Calculated properties

According to optB88-vdW, ditungsten nitride (P-31m) (+2% (0001) biaxial strain) has a near-Fermi-level density of states (DOS, window half-width ≈ 0.2 eV) of 0.469 states/eV per atom, a strain-induced change in total energy of 8.417 meV/atom and an avg. in-plane stress (+ = tension) of 5.862 GPa.
According to vdW-DF-cx, Au2PbSnS5 (P3m1) has a near-Fermi-level density of states (DOS, window half-width ≈ 0.2 eV) of 0.533 states/eV per atom.
At the rSCAN level, CeNi4Al (Cmmm) (on the lattice of CeNi4Si) (remark: doubtful) shows a near-Fermi-level density of states (DOS, window half-width ≈ 0.2 eV) of 0.927 states/eV per atom.
According to PBE, Mn2Ir4HgGe (R-3m) (-1.5% (0001) biaxial strain) has a near-Fermi-level density of states (DOS, window half-width ≈ 0.2 eV) of 0.573 states/eV per atom, a spin polarization near the Fermi level of 86.51 %, a max. atomic spin moment m_s of 3.358 μ_B, a strain-induced change in total energy of 7.790 meV/atom and an avg. in-plane stress (+ = tension) of -5.656 GPa.
At the PBE level, Ru4SiPd (P-6m2) shows a near-Fermi-level density of states (DOS, window half-width ≈ 0.2 eV) of 1.342 states/eV per atom, a spin polarization near the Fermi level of 5.70 % and a max. atomic spin moment m_s of 0.654 μ_B.
According to r2SCAN, B2 cobalt monoaluminide (Pm-3m) (-0.5% (110) biaxial strain) has a near-Fermi-level density of states (DOS, window half-width ≈ 0.2 eV) of 0.352 states/eV per atom, a mean carrier speed at the Fermi energy of 3.285 10⁵ m/s, a strain-induced change in total energy of 0.807 meV/atom and an avg. in-plane stress (+ = tension) of -2.311 GPa.
According to PBEsol, TaNbCo6 (P4/mmm) (+1.5% uniaxial strain parallel to [001]) has a near-Fermi-level density of states (DOS, window half-width ≈ 0.2 eV) of 1.012 states/eV per atom, a strain-induced change in total energy of 2.292 meV/atom and an axial stress under uniaxial loading (tensile positive) of 4.265 GPa.
At the PBEsol+SOC level, Pb2ZnS2Te (I4mm) shows a near-Fermi-level density of states (DOS, window half-width ≈ 0.2 eV) of 0.203 states/eV per atom.
According to PBEsol, TlHg3 (Pm-3m) has a near-Fermi-level density of states (DOS, window half-width ≈ 0.2 eV) of 0.265 states/eV per atom.
At the r2SCAN level, TaNb3N4 (P3m1) (external pressure of 9 GPa) shows a near-Fermi-level density of states (DOS, window half-width ≈ 0.2 eV) of 0.478 states/eV per atom.
At the rev-vdW-DF2 level, platinum dialuminide (P4/mmm) shows a near-Fermi-level density of states (DOS, window half-width ≈ 0.2 eV) of 0.416 states/eV per atom and a mean carrier speed at the Fermi energy of 7.958 10⁵ m/s.
According to r2SCAN, Sn2C3Si3 (Cm) (+2.25% uniaxial strain parallel to [001]) has a near-Fermi-level density of states (DOS, window half-width ≈ 0.2 eV) of 0.138 states/eV per atom, a strain-induced change in total energy of 5.325 meV/atom and an axial stress under uniaxial loading (tensile positive) of 4.974 GPa.
At the LDA level, L12 Ni3Ge (remark: doubtful) shows a near-Fermi-level density of states (DOS, window half-width ≈ 0.2 eV) of 0.447 states/eV per atom.
At the PBE level, RbAuTe2 (P63/mmc) (with the lattice vectors of RbYTe2) shows a near-Fermi-level density of states (DOS, window half-width ≈ 0.2 eV) of 1.176 states/eV per atom.
According to r2SCAN, niobium(IV) oxide (I41/amd) has a near-Fermi-level density of states (DOS, window half-width ≈ 0.2 eV) of 0.239 states/eV per atom.
At the PW91 level, CuPdNiSn (F-43m) shows a near-Fermi-level density of states (DOS, window half-width ≈ 0.2 eV) of 0.502 states/eV per atom and a mean carrier speed at the Fermi energy of 6.947 10⁵ m/s.
According to rev-vdW-DF2, gold monofluoride (I4/mmm) has a near-Fermi-level density of states (DOS, window half-width ≈ 0.2 eV) of 1.059 states/eV per atom and a mean carrier speed at the Fermi energy of 1.828 10⁵ m/s.
According to PBE, hafnium disilicide (I4/mmm) has a near-Fermi-level density of states (DOS, window half-width ≈ 0.2 eV) of 0.677 states/eV per atom and a mean carrier speed at the Fermi energy of 5.360 10⁵ m/s.
According to PBEsol, TaCo2Ag (P4/mmm) (remark: doubtful) has a near-Fermi-level density of states (DOS, window half-width ≈ 0.2 eV) of 0.156 states/eV per atom.
At the PBEsol level, HfZrTiN3 (Imm2) (-0.8% uniaxial strain parallel to [100]) shows a near-Fermi-level density of states (DOS, window half-width ≈ 0.2 eV) of 0.383 states/eV per atom, a strain-induced change in total energy of 0.854 meV/atom and an axial stress under uniaxial loading (tensile positive) of -3.132 GPa.
According to MS2, IrOS (Cmmm) has a near-Fermi-level density of states (DOS, window half-width ≈ 0.2 eV) of 0.534 states/eV per atom.
According to PBEsol, AgCuN (P-6m2) has a near-Fermi-level density of states (DOS, window half-width ≈ 0.2 eV) of 0.401 states/eV per atom, a mean carrier speed at the Fermi energy of 5.261 10⁵ m/s and an energy per atom referenced to the P63/mmc structure of -182.1 meV/atom.
According to LDA, PbGe2C (P3m1) (-3% (0001) biaxial strain) has a near-Fermi-level density of states (DOS, window half-width ≈ 0.2 eV) of 0.431 states/eV per atom and a mean carrier speed at the Fermi energy of 5.857 10⁵ m/s.
According to PBE+D3(BJ), TaNbS2Se2 (P3m1) has a near-Fermi-level density of states (DOS, window half-width ≈ 0.2 eV) of 0.850 states/eV per atom.
At the PBEsol level, HFeO2 (Cmcm) shows a near-Fermi-level density of states (DOS, window half-width ≈ 0.2 eV) of 0.617 states/eV per atom, a spin polarization near the Fermi level of -97.97 % and a max. atomic spin moment m_s of 0.926 μ_B. Experimentally, HFeO2 (α (goethite), Pnma) has an ordered moment of 4 μB (for Fe).
At the r2SCAN level, Ag2ZnPbS4 (I-42m) (remark: doubtful) shows a near-Fermi-level density of states (DOS, window half-width ≈ 0.2 eV) of 0.095 states/eV per atom.
At the PBEsol level, Fe5Co3Mn2 (P4/mmm) (on the lattice of Fe5Co3Pt2) shows a near-Fermi-level density of states (DOS, window half-width ≈ 0.2 eV) of 0.874 states/eV per atom, a spin polarization near the Fermi level of -7.72 % and a max. atomic spin moment m_s of 2.743 μ_B.
According to PBE+SOC, LaAl2Ge2 (P-3m1) (+1.5% (0001) biaxial strain) has a near-Fermi-level density of states (DOS, window half-width ≈ 0.2 eV) of 0.357 states/eV per atom.
According to rev-vdW-DF2, MoNbN2 (P4/mmm) has a near-Fermi-level density of states (DOS, window half-width ≈ 0.2 eV) of 0.652 states/eV per atom and a mean carrier speed at the Fermi energy of 5.327 10⁵ m/s.
At the LDA level, Ti2MoNbRu4 (Pmmm) shows a near-Fermi-level density of states (DOS, window half-width ≈ 0.2 eV) of 0.899 states/eV per atom.
According to SCAN, LaTi2Ga2Sb (P4mm) (external pressure of 2 GPa) has a near-Fermi-level density of states (DOS, window half-width ≈ 0.2 eV) of 0.805 states/eV per atom.
At the LDA level, GeNb3C3Sn (P3m1) shows a near-Fermi-level density of states (DOS, window half-width ≈ 0.2 eV) of 0.498 states/eV per atom.